DFT results

La3NpP2N8 (space group #164) by DFT-r2SCAN -> heat of formation -1.39 eV per atom
AgIn12Sn6 (space group R-3) by DFT-r2SCAN -> heat of formation 0.09 eV per atom